DFT results

Within HSE06 on r2SCAN+rVV10 geometries, ZrO2, polar orthorhombic Pca21 structure, O sublattice 1.56% vacant with no charge compensation ((001) film at +2% biaxial strain, Zr32O63 cell, lowest unconstrained path found for polarization reversal in 32 formula units) (remark: not checked against measurements; the path passes a structure below both polar states; a path that begins at a vacancy wasn't tried) is found to have a polarization reversal barrier of 6.6 meV per formula unit.

Ce-doped polar orthorhombic HfO2 (Pca2₁) with Ce on 12.5% of cation sites ((001) film at 0% biaxial strain, one quasi-random Hf28Ce4O64 cell, uniform polarization reversal with oxygen crossing the cation planes, through Pbcm) was studied in GGA-PBEsol (remark: not checked against measurements), where its polarization reversal barrier equals 166.1 meV per formula unit, its E_reversed − E_initial (dopants fixed in place) equals -0.3 meV per formula unit and its ferroelectric polarization Ps along c, half of the total reversal 2P_s equals 71.6 μC cm⁻².

Within GGA-PBEsol, polar orthorhombic (Pca21) ZrO2 with Sc on 6.25% of the cation sites and V on 6.25% of the cation sites (stress-free, one quasi-random Zr28Sc2V2O64 cell, uniform polarization reversal with the polar and spacer layers swapping roles) (remark: not checked against measurements) is found to have a polarization reversal barrier of 16.7 meV per formula unit, an E_reversed − E_initial (dopants fixed in place) of -3.5 meV per formula unit and a ferroelectric polarization Ps along c, half of the total reversal 2P_s of 44.4 μC cm⁻².

the polar Pca2₁ phase of HfO2 with 6.25 cat.% La and compensating vacancies on 1.56% of O sites ((001) film at -1% biaxial strain, one quasi-random Hf30La2O63 cell, uniform polarization reversal with oxygen crossing the cation planes, through Pbcm) was studied in GGA-PBEsol (remark: not checked against measurements), where its polarization reversal barrier equals 151.4 meV per formula unit, its E_reversed − E_initial (dopants fixed in place) equals 4.8 meV per formula unit and its ferroelectric polarization Ps along c, half of the total reversal 2P_s equals 66.1 μC cm⁻².

wurtzite-type Al0.67Sc0.33N doped with zinc on 8.33% of the cation sites and oxygen on 8.33% of the anion sites (stress-free, one quasi-random Al28Sc16Zn4N44O4 cell, lowest unconstrained path found for polarization reversal in 48 formula units) was studied in HSE06 on r2SCAN+rVV10 geometries (remark: not checked against measurements), where its polarization reversal barrier equals 58.0 meV per formula unit.